DFT results

- cubic Fr2Pb2S3 [I213]: r2SCAN+rVV10 E_hull 50 meV per atom, mass density 5.31 g/cm^3, formation energy per atom including spin-orbit coupling -0.836 eV per atom
- alpha-tetraphosphorus tetrasulfide [C2/c]: r2SCAN + spin-orbit coupling energy separation of the spin-split valence bands 0.00 meV, k-linear spin-splitting coefficient of the valence band 0.00 eV Å, conduction band spin-splitting energy 0.00 meV, spin-splitting coefficient α_CB 0.00 eV Å
- rhombohedral La2MgIrO6 [R-3]: hybrid DFT (HSE06) calculated E_g 1.20 eV
- rhombohedral Li2RhGe2 [R-3m]: DFT (r2SCAN) Rh 4d contribution to N(E_F) in states per eV per Rh atom 0.32, Ge 4s contribution to N(E_F) in states per eV per Ge atom 0.036, Ge 4p contribution to N(E_F) in states per eV per Ge atom 0.37
- cubic thulium dihydride (TmH2) [Fm-3m]: DFT (r2SCAN) 450 nm reflectance 27 %, 550 nm reflectance 15 %, 633 nm reflectance 1 %, 650 nm reflectance 1 %
- Mg3BiSb [P3m1]: r2SCAN+rVV10 bulk modulus B_0 45 GPa
- triclinic Ni4Rh7Ir [P-1]: DFT (r2SCAN) N(E_F) including spin-orbit coupling 1.23 per eV per atom, atomisation energy per atom including spin-orbit effects 5.09 eV per atom
- tetragonal Ti2Fe2RhPtGa2 [P-4m2]: DFT (r2SCAN) mean atomic volume 13.6 A^3/atom
- α-C2SH (Ca2SiO3(OH)2): DFT (r2SCAN) heat of formation -2.65 eV per atom
- C15H16N2OS [P21]: r2SCAN+rVV10 effective mass of electrons along the crystallographic b axis 7.9 m0, effective electron mass at 11° to the a* axis 12 m0, electron effective mass along a direction 11° from [001] 15 m0
- orthorhombic Nb3AlC [Cmcm]: DFT (r2SCAN) intraband plasma frequency 3.34 eV, square root of the mean-square Fermi velocity 3.97 ×10⁵ m/s, product of electrical resistivity ρ and carrier mean free path λ 18.7 ×10⁻¹⁶ Ω m², lowest plasma frequency ω_p 2.11 eV, highest plasma frequency ω_p in any direction 3.89 eV, ρλ product along the best axis 13.3 ×10⁻¹⁶ Ω m²
- monoclinic Y2Cu2O5 [C2/m]: r2SCAN+U minimum Cu–O interatomic distance 1.88 Å, minimum Y–O interatomic distance 2.26 Å